Task: estimate the PET-OMat corrected by r²SCAN, by classical dynamics result for triclinic Sc4Nb4F27 in P-1 (element: F, temperature: 800, vacancies: 0).
Answer: Ea for F diffusion (perfect lattice, DFT-corrected MLIP-MD) 0.35 eV